Calculated properties

| formula | symmetry | functional | heat of formation [eV per atom] |
|---|---|---|---|
| CoAsTe | P2$_{1}$3 | DFT (r2SCAN) | -0.19 |